| Compound | Symmetry | Method | Result |
|---|---|---|---|
| orthorhombic Y4AlSi3 | Pmm2, #25 | r2SCAN meta-GGA | Drude plasma energy ħΩ_p 3.40 eV; root-mean-square Fermi velocity 4.22 ×10⁵ m/s; λ × ρ0 18.7 ×10⁻¹⁶ Ω m²; lowest free-carrier plasma energy 1.72 eV; maximum plasma frequency 5.03 eV; ρ0λ along the best axis 8.54 ×10⁻¹⁶ Ω m² |
| cubic HfRhPdZn | F-43m, #216 | r2SCAN meta-GGA | Drude plasma energy ħΩ_p 5.44 eV; root-mean-square Fermi velocity 5.70 ×10⁵ m/s; λ × ρ0 9.89 ×10⁻¹⁶ Ω m² |
| tetragonal Ti4MnCo3 | P4/mmm, #123 | r2SCAN meta-GGA | Drude plasma energy ħΩ_p 3.49 eV; root-mean-square Fermi velocity 3.61 ×10⁵ m/s; λ × ρ0 15.7 ×10⁻¹⁶ Ω m²; lowest free-carrier plasma energy 3.18 eV; maximum plasma frequency 3.63 eV; ρ0λ along the best axis 14.8 ×10⁻¹⁶ Ω m² |
| tetragonal Rb2RhBr2Cl4 | I4/mmm, #139 | r2SCAN+rVV10 | Drude plasma energy ħΩ_p 1.29 eV; root-mean-square Fermi velocity 1.86 ×10⁵ m/s; λ × ρ0 56.9 ×10⁻¹⁶ Ω m²; lowest free-carrier plasma energy 1.21 eV; maximum plasma frequency 1.45 eV; ρ0λ along the best axis 45.0 ×10⁻¹⁶ Ω m² |